Within PBEsol, SnZnCu2Se3Te in Cm (+1.2% (001) biaxial strain) is found to have a minimum optical phonon frequency ω_min at the Γ point (imaginary modes negative) of 53.46 cm⁻¹.

Within PBEsol, Ca2InIO6 in R3 (remark: doubtful) is found to have a static dielectric constant κ of 14.3.

ordered Sr1.5Ca0.5Li in P4/mmm was studied in LDA, where its formation enthalpy equals 0.03 eV/atom.

Within r2SCAN, Zn7S3Te4 in Imm2 is found to have a formation enthalpy of -0.69 eV/atom.

Ba4SbTe2I in I4/mmm was studied in r2SCAN, where its volume per atom equals 44.7 Å3/atom.

GaNbSc2C in P4/mmm was studied in HISS, where its volume per atom equals 16.6 Å3/atom.

Within PBEsol+D3(BJ), InZn4La in Cmmm is found to have a N(E) within ~0.2 eV of EF of 0.347 states/eV per atom.

Within SevenNet-l3i5 (machine-learned potential), PdMo3Se8 in R-3 is found to have a formation enthalpy of -0.26 eV/atom.

Within MACE-MPA-0 (machine-learned potential), Sn7C in Pm is found to have a volume per atom of 30.1 Å3/atom.

Within SevenNet-0 (machine-learned potential), SrClBr in R-3m (on the lattice of BaClBr) (remark: without LO-TO splitting) is found to have a highest optical phonon frequency at Γ of 154 cm⁻¹.

Within HSE06, ZrHf2CN2 in P3m1 (-1.5% [11-20] uniaxial strain) is found to have a calculated electronic band gap of 0.00 eV.

ordered NbNiGe0.5Si0.5 in P4mm was studied in r²SCAN-L, where its formation enthalpy equals -0.54 eV/atom.

SrTe2 in I4/mcm was studied in PET-OMAD-S (machine-learned potential), where its C44 equals 24.13 GPa, its Poisson's ratio (Hill) equals 0.230, its longitudinal sound velocity vl (polycrystalline) equals 3.475 km/s, its transverse sound velocity vt of the polycrystalline aggregate equals 2.058 km/s and its Debye temperature from elastic constants equals 210.9 K.

Within LDA, Pd2TlRbCs2S4 in Cm ([001]–[010] shear strain: +3.38%) is found to have a calculated minimum vertical band gap of 1.204 eV.

Within r2SCAN, Zn3HgMg2Te6 in P3m1 is found to have a harmonic average of the effective mass of holes over crystal directions of 0.278 m₀.

Within r2SCAN, wurtzite ZnTe in P63mc (+1.5% uniaxial strain along [11-20]) is found to have a unit-cell edge length a of 4.311 Å, a length of lattice vector c of 7.079 Å, a ρ of 5.569 g/cm^3, a mean distance to the closest neighbouring atom of 2.647 Å, a distance from zinc to the closest atom in its first coordination shell of 2.647 Å and a longest Zn bond length in the first coordination shell of 2.658 Å. In the lab, unstrained ZnTe (wurtzite, P63mc) shows a = 4.31, c = 7.09 Å (298 K). In the lab, unstrained ZnTe (zincblende, F-43m) shows a density of 5.65 g/cm³ (300 K).

InGaSe2 in Pmn21 was studied in r2SCAN (remark: doubtful: it relaxed to a cell whose proportions differ from the given one's by over 8%), where its volume per atom equals 26.0 Å3/atom.

PdCaF6 in Fm-3m was studied in HSE12s, where its minimum optical phonon frequency ω_min at the Γ point (imaginary modes negative) equals -38.15 cm⁻¹.

CuHf3Mg2 in P4/mmm was studied in LDA, where its N(E) within ~0.2 eV of EF equals 1.116 states/eV per atom.

Within PBEsol, Zn7S2Se3Te2 in R3m is found to have a minimum optical phonon frequency ω_min at the Γ point (imaginary modes negative) of 26.98 cm⁻¹, a mean κ_lat (T = 300 K) of 8.662 W/mK, a κL (⊥ c, 300 K) of 9.515 W/mK and a lattice thermal conductivity (κxx + κyy + κzz)/3 at 300 K with one isotope per element of 8.953 W/mK.

Within r2SCAN, Ag2In2TeS3 in C2 is found to have an average distance from the In site to its 4 nearest neighbors of 2.566 Å.

Ti3N in R-3c was studied in GFN1-xTB (tight binding) (remark: without LO-TO splitting), where its highest optical phonon frequency at Γ equals 335 cm⁻¹.

MgAu2SiSe2Te2 in C2 (in the Au2CdSiSe2Te2 lattice) was studied in HSE06, where its calculated electronic band gap equals 1.55 eV.

La2TaNb3Ru6 in I4mm was studied in PET-OMat-S (machine-learned potential), where its formation enthalpy equals -0.22 eV/atom.